First-principles data

Compound, Symmetry, System, Functional, Result
Sn₆AuPd₈, R3̄, -, r²SCAN, lattice constant a 7.812 Å; lattice constant c 16.44 Å
MgSc5Ni4, P4/mmm, "(110) surface, 6.7 Å film", GGA-PBEsol, surface energy 1.38 J/m2